Calculated properties

When a Zr atom (bonded to 4 Cl, and to 2 As and Ga of the surface) of intact adsorbed ZrCl4 on bare, unpassivated (110) GaAs (coverage 0.74 per nm²) is calculated with r2SCAN ΔSCF on r2SCAN+rVV10 geometries (remark: not checked against measurements; less sure for a transition metal in a compound), the initial-state Zr 3d5/2 chemical shift referenced to Zr bonded to 4 Cl atoms in the free ZrCl4 molecule is -0.02 eV.